hydroxylated (111)-oriented slab of bixbyite In2O3 with 3.4 bridged OH groups per nm², surface In atom (bonded to 4 O, and to Cl of the adsorbate; 1.6 Å below the adsorbate-free surface's top heavy atom) beside reacted HfCl4 (split into Cl3Hf (on In and O) and Cl (on In)), adsorbate coverage of 0.56 per nm² | r2SCAN ΔSCF on r2SCAN+rVV10 geometries (remark: its lab check passed, but had no case like this; its calibration, in a metal, may not carry over; other products may be lower) | EB(In 3d5/2) (adsorbate-free surface E_vac = 0, calibrated to one experimental line): 448.79 eV